DFT results

compound, case, method, remark, result
clean (-111)-oriented monoclinic ZrO2 surface, "surface Zr atom (bonded to 6 O, and to N of the adsorbate; 1.1 Å below the adsorbate-free surface's top heavy atom) beside intact adsorbed NH3, areal coverage of 0.75 per square nanometer", HSE06 ΔSCF on r²SCAN+rVV10 geometries, "its lab check passed, but had no case like this; less sure for a transition metal in a compound", core-level Zr 3d5/2 binding-energy shift (relative to the substrate's own line) 0.20 eV
a-Ga-Zn-O (cation ratio Ga:Zn = 2:1), "O atom (bonded to 2 Ga and 1 Zn at 1.82 to 2.05 Å) (the lower in coupling of 2 such), defect-free quenched configuration #4", HSE06 on r²SCAN geometries, such values missed their lab check; a learned potential made the glass, quadrupole coupling C_Q of ¹⁷O 5.07 MHz